Simulation summary

1. trigonal AcCs3Sb2O8 (P-3m1, trigonal): r²SCAN + spin-orbit coupling magnitude of the valence-band spin splitting 0.00 meV, VB spin-splitting coefficient α 0.00 eV Å, conduction band spin-splitting energy 0.00 meV, conduction band spin splitting parameter α_c 0.00 eV Å